Computed values

r2SCAN+SOC predicts that In7NAs6 in R3m has a calculated bandgap of 0.00 eV.
HSE12 predicts that cubic calcium ferrate(IV) has a calculated bandgap of 0.00 eV.
HSE06 gives LaYV2O8 in I-4m2 (pressure: 3 GPa) a calculated bandgap of 4.63 eV.
vdW-DF3-opt2 gives Cs2CaI4 in I4/mmm a calculated bandgap of 3.56 eV.
HSE06+D3(BJ) predicts that AgAuS in P21/m (-2% biaxial strain in the (100) plane) has a calculated bandgap of 0.63 eV.
HSE06 gives MoPd3 in R-3m (applied [1-100]–[11-20] shear of +6.75%) a calculated bandgap of 0.00 eV.
LDA gives BaBeSiO4 in Cm a calculated bandgap of 4.67 eV.
GW (G0W0 from PBEsol) gives KLaSn2O6 in Imm2 (keeping the KLaTi2O6 lattice) a calculated bandgap of 4.92 eV.